Simulation summary

1. gas-phase reaction Sn(NH2)2 → Sn(NH2) + NH2: a collision-limit estimate on ωB97M-V//PBE0-D3(BJ) (remark: not checked against measurements) log10 of an upper bound on the high-pressure rate constant in s⁻¹ (200 °C) -17.5, log10 of an upper bound on the high-pressure rate constant in s⁻¹ (300 °C) -11.4, log10 of an upper bound on the high-pressure rate constant in s⁻¹ (400 °C) -7.2